{"formula": "PbSe(10-10)", "sg": "#194", "case": "7.3 Å film", "xc": "HSE06 hybrid DFT", "theoretical bandgap [eV]": 1.1, "experiment": "bulk PbSe (phase not stated): band gap 0.27 eV (bulk)"}
{"formula": "HgMgTe3Zn", "sg": "#44", "xc": "HSE06 hybrid DFT", "theoretical bandgap [eV]": 1.6}
{"formula": "NaBC", "sg": "P63/mmc", "case": "(11-20) surface, 5.6 Å film", "xc": "DFT-LDA", "theoretical bandgap [eV]": 1.0}
{"formula": "AgCa2N(001)", "sg": "#63", "case": "9.8 Å film", "xc": "HSE06 hybrid DFT", "theoretical bandgap [eV]": 0.0}
{"formula": "Co2Pt", "case": "(110) film, about 7 Å thick ({100} on the underlying cubic axes), with Fe for the outermost Co", "xc": "AM05", "theoretical bandgap [eV]": 0.0}
{"formula": "Hg2S4SeZn3", "sg": "#119", "xc": "HSE06 hybrid DFT", "theoretical bandgap [eV]": 1.6}
{"formula": "double perovskite Ca2O6SbSc", "xc": "HSE06 hybrid DFT", "theoretical bandgap [eV]": 5.9}
{"formula": "K2NaO4Sb(100)", "sg": "#82", "case": "15.3 Å film", "xc": "HISS+SOC", "theoretical bandgap [eV]": 5.1}
{"formula": "InO4Ta", "sg": "#12", "xc": "HSEsol", "theoretical bandgap [eV]": 5.1}
{"formula": "Fe2Pd6Au", "sg": "Fmmm", "case": "(010) surface, 11.4 Å film", "xc": "DFT (PBEsol)", "theoretical bandgap [eV]": 0.0}
{"formula": "AlPdTi(10-10)", "sg": "#194", "case": "11.5 Å film", "xc": "MS-B86bl", "theoretical bandgap [eV]": 0.0}
{"formula": "Cr3Ge2V3", "sg": "#155", "xc": "DFT-LDA", "theoretical bandgap [eV]": 0.0}
{"formula": "Ca2Cl3O2(010)", "sg": "#12", "case": "4.0 Å film", "xc": "HSE06 hybrid DFT", "theoretical bandgap [eV]": 0.0}
{"formula": "CoMoNb2(110)", "sg": "#225", "case": "4.4 Å film", "xc": "HSE06 hybrid DFT", "theoretical bandgap [eV]": 0.0}
{"formula": "Sr2LuBiO6", "sg": "P21/c", "case": "(010) surface, 5.9 Å film", "xc": "HSE06 hybrid DFT", "theoretical bandgap [eV]": 2.6}
{"formula": "Sr2OPo", "sg": "P4/nmm", "case": "(100) surface, 9.6 Å film", "xc": "HSE06 hybrid DFT", "theoretical bandgap [eV]": 1.9}